{"formula": "ThIr2Ge2", "sg": "P4/nmm", "xc": "r2SCAN", "plasma frequency ω_p [eV]": 3.48, "rms Fermi velocity ⟨v_F²⟩^(1/2) [×10⁵ m/s]": 3.83, "figure of merit ρ_0λ [×10⁻¹⁶ Ω m²]": 17.1, "lowest free-carrier plasma energy [eV]": 1.78, "highest plasma frequency ω_p in any direction [eV]": 4.07, "figure of merit ρλ along the optimal transport axis [×10⁻¹⁶ Ω m²]": 13.0}
{"formula": "Heusler Pd2MnGe", "xc": "r2SCAN", "plasma frequency ω_p [eV]": 6.44, "rms Fermi velocity ⟨v_F²⟩^(1/2) [×10⁵ m/s]": 7.55, "figure of merit ρ_0λ [×10⁻¹⁶ Ω m²]": 9.19, "spin polarization P of the electric current [%]": 28}
{"formula": "NaHoS2", "sg": "R-3m", "xc": "r2SCAN", "minimum Ho–S interatomic distance [Å]": 2.73, "minimum Na–S interatomic distance [Å]": 2.91}
{"formula": "Y2NbIr3", "sg": "P63/mmc", "xc": "r2SCAN", "remark": "metallic, and in good metals electrons carry most of the heat", "K/G": 2.77, "v_l [km/s]": 4.67, "transverse wave speed c_T [km/s]": 2.31, "average sound velocity [km/s]": 2.59, "Debye temperature [K]": 290, "theoretical minimum κ_L [W/m-K]": 0.73}
{"formula": "Zr4GaGe", "sg": "P4/mcc", "xc": "r2SCAN", "N(E_F) [per eV per atom]": 0.74}
{"formula": "Ba3Pd2Ga9", "sg": "Immm", "xc": "r2SCAN", "hyperbolic window width [eV]": 0.00, "mean imaginary part of the interband dielectric function from 800 to 2500 nm": 33}
{"formula": "Li4Hf3S8", "sg": "R-3m", "xc": "HSE06", "calculated minimum direct band gap [eV]": 2.18, "calculated band gap with SOC [eV]": 2.11, "calculated SOC-corrected minimum direct gap [eV]": 2.11}
{"formula": "KV4(P4O13)(PO4)(P2O7)", "sg": "P-1", "xc": "r2SCAN+U", "electron DOS effective mass [m0]": 18, "electron effective density of states (Nc) at 300 K [per cm³]": 1.9e+21, "gap to the next-higher conduction band in the same spin channel [eV]": 0.06, "m_h* [m0]": 45, "density of states effective mass of holes [m0]": 14, "effective density of states for holes at T = 300 K [per cm³]": 1.3e+21}
{"formula": "Sr4N2AtBr", "sg": "R-3m", "xc": "r2SCAN+rVV10", "ΔE(VB1–VB2) [eV]": 0.00}
{"formula": "C17H15N2O2", "sg": "Cc", "xc": "HSE06", "calculated band-gap energy [eV]": 1.9}
{"formula": "YScHf", "sg": "Cmcm", "xc": "r2SCAN", "σ_abs/V for a small spherical nanoparticle in water at λ = 400–700 nm [μm²/μm³]": 16, "σ_abs/V for a small spherical nanoparticle in water at λ = 700–1350 nm [μm²/μm³]": 5.6}
{"formula": "cubic Rb2S", "xc": "r2SCAN+rVV10", "4p-projected electron count per Rb site in the occupied bands": 6.0, "centre of gravity of the occupied Rb 4p states with respect to the top of the valence band [eV]": -10.64, "3p-projected electron count per S site in the occupied bands": 5.4, "centre of gravity of the occupied S 3p states with respect to the top of the valence band [eV]": -0.28}
{"formula": "YNi2Al", "sg": "R-3m", "xc": "r2SCAN", "hyperbolic window width [eV]": 0.00, "mean imaginary part of the interband dielectric function from 800 to 2500 nm": 23}
{"formula": "Sc6ZnSb2", "sg": "P-62m", "xc": "r2SCAN", "L*": 70, "a*": 4, "b* value": 7, "C*": 8}
{"formula": "Y2IrSn2", "sg": "C2/m", "xc": "r2SCAN", "shear modulus G [GPa]": 44.7, "elastic modulus (E) [GPa]": 115, "Poisson's ratio": 0.29, "ρ_calc [g cm⁻³]": 8.37, "bulk modulus (K) [GPa]": 90.2, "universal anisotropic index": 0.23}
{"formula": "TlVSbCl6", "sg": "P312", "xc": "r2SCAN+U+rVV10", "V/N [Å³/atom]": 29}